Calculated properties

Ac₂SnI₂ (space group R3̄m, #166); r2SCAN+rVV10; mean electron mass: 0.41 electron masses